{"formula": "the reaction MoO2Cl2(g) + CH3OH(g) → Mo(s) + HCHO(g) + O2(g) + 2 HCl(g)", "xc": "ωB97M-V with measured sublimation enthalpies", "remark": "this method missed its lab check", "reaction enthalpy at 298 K [eV]": 4.75}
{"formula": "reaction RuCp2(g) → Ru(s) + 5 C2H2(g)", "xc": "ωB97M-V with measured sublimation enthalpies", "remark": "this method missed its lab check", "reaction enthalpy at 298 K [eV]": 9.63}